Simulation summary

formula & symmetry & case & theory & remark & result \\
\hline
F interstitial in 2:1:1 (In:Ga:Zn) amorphous In-Ga-Zn oxide & - & at a site where it rests at charge -1 as a fluoride ion, with F bonded to Ga at 2.10 Å, In at 2.22 Å, Zn at 2.26 Å, Fermi level at the conduction band minimum, against ½F2 & DFT-HSE06 & a learned potential made the glass; not checked against measurements; one site in one model & formation energy (charge -1) -3.19 eV \\
[Ca(H$_3$SiO$_4$)(H$_2$O)$_6$]⁺ cation in water & - & pentagonal bipyramidal, singlet, ligand bound by 1 O, protonated at O ×3; ligand, in any protonation state: silicate & B3LYP-D4/C-PCM with no outer waters & - & bond length from Ca to the ligand's O 2.345 Å; shortest bond length from Ca to water 2.394 Å; longest bond length from Ca to water 2.536 Å \\
LuNiPb & P-62m & r2SCAN structure & HSE06 + Boltzmann transport with a constant relaxation time & the same calculation in r2SCAN missed its lab check on Hall coefficients for a constant mean free path; so anisotropic that a polycrystal's value can lie far from the mean & ordinary weak-field Hall coefficient at 295 K (negative if electron-like) (field along a) 1.38 ×10⁻¹⁰ m³/C; ordinary weak-field Hall coefficient at 295 K (negative if electron-like) (field along c) 43.2 ×10⁻¹⁰ m³/C; ordinary weak-field Hall coefficient at 295 K (negative if electron-like) (averaged over directions) 15.3 ×10⁻¹⁰ m³/C \\
gaseous SnH2Me2 & - & name: dihydridodimethyltin & ωB97M-V//ωB97X-D3(BJ) & the ion is at best metastable & Sn 5p share of the extra electron's orbital in the relaxed anion 38 %; H 1s share of the extra electron's orbital in the relaxed anion 18 %; C 2p share of the extra electron's orbital in the relaxed anion 16 %; Sn 5s share of the extra electron's orbital in the relaxed anion 15 %; C 2s share of the extra electron's orbital in the relaxed anion 5 %; share of the extra electron's orbital in the relaxed anion that lies outside the free atoms' occupied shells 8 % \\